Computed values

Calculations on B2 CoBe with r2SCAN meta-GGA yield a net magnetic moment μ of 0.23 μ_B/atom.
Calculations on NiB in Pnma with GGA-PBE yield a net magnetic moment μ of 0.00 μ_B/atom.